DFT results

transition-state theory with Eckart tunneling on ωB97M-V//ωB97X-D3(BJ) gives the gas-phase reaction Si(OCH3)3(CH2CH2CH3) + C6H5OH → Si(OCH3)2(OC6H5)(CH2CH2CH3) + CH3OH (second reactant: a molecular model of a phenolic hydroxyl; surface modeled: an oxidised carbon mask, or a resist) (remark: not checked against measurements) a log10 of the high-pressure-limit rate constant (cm³ molecule⁻¹ s⁻¹) at 100 °C of -28.9, a log10 of the high-pressure-limit rate constant (cm³ molecule⁻¹ s⁻¹) at 200 °C of -26.4, a log10 of the high-pressure-limit rate constant (cm³ molecule⁻¹ s⁻¹) at 300 °C of -24.7 and a log10 of the high-pressure-limit rate constant (cm³ molecule⁻¹ s⁻¹) at 400 °C of -23.5.

r2SCAN+rVV10 gives the reaction HfCp(NMe2)3 → Hf(C5H5)(NMe2)2* + NMe2* (HfCp(NMe2)3 = (cyclopentadienyl)tris(dimethylamido)hafnium) at a full inhibitor layer of acetylacetone (enol) (bound by Hacac → C5H7O2* + ½ H2; 2.7 per nm²), less one molecule per cell, on clean Cu(111) surface (A = 1.48 nm² per cell) (remark: an unconfirmed saddle; the inhibitors move aside, over an unknown barrier) a partial charge of the reacting Hf atom at the transition state from Bader analysis of 2.23 e and a partial charge of the reacting N atom at the transition state from Bader analysis of -1.13 e.

r2SCAN-D4/SMD//B3LYP-D4 with no outer waters gives ligand exchange between [Sn(HO2)(OH)5]²⁻ and H2O2 in water (yielding [Sn(HO2)2(OH)4]²⁻ + H2O) (ligand, in any protonation state: peroxide) (remark: not checked against measurements, and ωB97M-V/SMD's mean absolute error on binding constants is 8.1 log units) a log10(K_eq) at T = 25 °C of 2.8.

binary-encounter-Bethe (BEB) theory on Hartree-Fock orbitals with an ωB97M-V threshold predicts that gaseous SH (name: sulfanyl radical) (remark: not checked against measurements) has an electron energy at the peak of the ionisation cross section of 62 eV.

PBEsol + non-self-consistent spin-orbit coupling on rescaled r2SCAN geometries gives a freestanding (111) thin film (t = 0.44 nm) of cubic rhodium (Rh) (space group No. 225) (2 ML, T = 300 K, I ∥ [10-1]) (remark: not checked against measurements; the relaxation wasn't fully converged) a ballistic conductance per unit width for a Fermi level shift of -0.2 eV of 11.9 G₀/nm, a ballistic conductance per unit width for a Fermi level shift of -0.1 eV of 12.0 G₀/nm, a ballistic conductance per unit width for a Fermi level shift of +0.1 eV of 11.8 G₀/nm and a ballistic conductance per unit width for a Fermi level shift of +0.2 eV of 11.3 G₀/nm.

r2SCAN+rVV10 gives antipolar orthorhombic Pbca HfO2 with cation fractions of 12.5% indium and 12.5% tantalum (cell and ions relaxed to zero stress, single Hf24In4Ta4O64 SQS cell) an average effective coordination number of O of 3.4 and an average length of bonds to O of 2.123 Å.

r2SCAN on r2SCAN+rVV10 geometries gives the reaction Si-C + HF → Si-F + H-C of one molecule with one Si-C bond in amorphous hydrogenated silicon carbonitride (a-SiCN:H) containing 39 at.% hydrogen (Si36N22C28H54 model) (one Si–C bond (1.87 Å, chosen for a low saddle-point energy), Si under attack 4-fold coordinated by C, leaving C shared by 1 H and 3 Si at 85°, 104° and 123° to the bond) (remark: not checked against measurements; the glass is a bond-switching model) a ΔE(free molecule + empty glass → pre-reaction complex) of -0.47 eV.

PBE0-D3(BJ)//ωB97X-D3(BJ) predicts that gaseous IrCl3 (name: iridium trichloride) (remark: not checked against measurements; a ground state's spin is unsure) has a first adiabatic ionization energy of 9.38 eV, an adiabatic electron affinity of 3.27 eV and a vertical detachment energy (VDE) of the anion of 3.48 eV.

RPBE ΔSCF on r2SCAN+rVV10 geometries predicts that a C atom (bonded to 2 H, C and Al, and to Ru of the surface; C-C 1.53 Å, C-Al 2.01 Å, C-surface Ru 2.52 Å) of intact adsorbed AlEt3 on pristine RuAl(110) (surface concentration Γ = 1.00 nm⁻²) (remark: not checked against measurements) has a core-level C 1s binding-energy shift (relative to C bonded to 2 H, C and Al in gaseous AlEt3, after adding the adsorbate-free surface's work function) of -1.29 eV.

spin-polarized r2SCAN+rVV10 on geometries relaxed without spin gives tetragonal-phase (P4mm) PbZr0.5Ti0.5O3(001) with SrO-terminated SrIrO3(001) top and bottom contacts shorted together (17 cation planes thick, ending in (Zr,Ti)O2, ordered alloy, cubic perovskite SrIrO3 strained to fit the film, abrupt single-domain model) (remark: the same calculation in HSE06 missed its lab check; sensitive to spin; a band edge is near the Fermi level in r2SCAN+rVV10, so carriers may spill into the film) a Φ_n (P pointing away from the interface) of 2.23 eV, an electron injection barrier at the electrode to which the polarization points of 0.15 eV, a hole barrier height for polarization directed away from the interface of 0.61 eV and a p-type SBH (polarization into the interface) of 2.70 eV.

one-shot HSE06 on r2SCAN+rVV10 orbitals and geometries predicts that an antipolar Pbca ZrO2 (100) slab in vacuum (6 cation layers) (Miller indices referred to a 10.1 × 5.3 × 5.1 Å cell, 2 NH3 adsorbed per 27 Å² surface cell on each side) (remark: not checked against measurements; sensitive to the arrangement of H) has a change in ionization potential relative to the bare film (from the bulk VBM, averaged over both surfaces) of -3.11 eV.

rev-vdW-DF2 gives the reaction Mo(N(CH3)2)(NH3)* → Mo(N(CH3)2)* + NH3* on Mo/N-terminated β-Mo2N(001) a r(Mo···N) of the scissile bond in the transition structure of 2.96 Å, a ν_imag of the transition state (magnitude, slab frozen) of 47 1/cm, a Bader charge on the adsorbate in the transition state (net) of -0.23 e and an E_ZPE(TS) − E_ZPE(IS) of -0.04 eV.